DFT results

Pb4S3Se in R-3m; SCAN (remark: doubtful: it includes the strain energy of another functional's geometry); formation energy from the elements: -0.6 eV atom⁻¹
TiZrGe2Si2 in F222, orthorhombic; DFT (LDA) (remark: doubtful: it includes the strain energy of another functional's geometry); formation energy from the elements: -0.6 eV atom⁻¹
Al6As2PSb3 in P31m, trigonal; MACE-MPA-0 (machine-learned potential); formation energy from the elements: -0.3 eV atom⁻¹
Fe2SbAsS2 in P-1, triclinic; SCAN (remark: doubtful: it includes the strain energy of another functional's geometry); formation energy from the elements: -0.4 eV atom⁻¹
BaSrHfZrO6 in Pmmm; SevenNet-0 (machine-learned potential); formation energy from the elements: -3.3 eV atom⁻¹
BaSiN2 in Cmce, orthorhombic; DFT (PBE); formation energy from the elements: -1.2 eV atom⁻¹
CdI2-type MgI2; r2SCAN+D3(BJ) (remark: doubtful: it includes the strain energy of another functional's geometry); formation energy from the elements: -1.5 eV atom⁻¹ [experiment: formation enthalpy -86 kcal/mol (298 K)]
AlB2N3 in Imm2, orthorhombic; LAK (remark: doubtful: it includes the strain energy of another functional's geometry); formation energy from the elements: -1.1 eV atom⁻¹
2H-GaP; PBE+D3 (remark: doubtful: it includes the strain energy of another functional's geometry); formation energy from the elements: -0.5 eV atom⁻¹ [experiment: GaP (cubic, F-43m): formation enthalpy -102 kJ/mol]
chalcopyrite GaCuTe2 in I-42d, tetragonal; PET-OMAD-S (machine-learned potential); formation energy from the elements: -0.2 eV atom⁻¹ [experiment: formation enthalpy -168.2 kJ/mol, or -0.4358 eV/atom]
Sn4Cs2Cl5Br5 in Cm, monoclinic; DFT (LDA); formation energy from the elements: -1.4 eV atom⁻¹
BaSrZrTiO6 in F-43m; DFT (PBEsol); formation energy from the elements: -3.3 eV atom⁻¹
SnGeTe2Se2, two-dimensional crystal; DFT (PBE); formation energy from the elements: -0.1 eV atom⁻¹
Zn2MgSi3N6 in P31m, trigonal; DFT (PBEsol) (remark: doubtful: it includes the strain energy of another functional's geometry); formation energy from the elements: -0.7 eV atom⁻¹
MgZnSiO4 in C2/m; SCAN (remark: doubtful: it includes the strain energy of another functional's geometry); formation energy from the elements: -2.6 eV atom⁻¹
Al2Ga3AsSb4 in Cm, monoclinic; PET-OMat-S (machine-learned potential); formation energy from the elements: -0.2 eV atom⁻¹